{"compound": "antifluorite potassium hexachloroplatinate(331)", "space_group": "Fm-3m", "system": "terminated by 2 Cl (out of KCl3) over KCl (out of KCl3) and Pt", "method": "r2SCAN+rVV10", "Cl surface-atom displacement along the outward normal, referenced to the slab center [Å]": -0.06}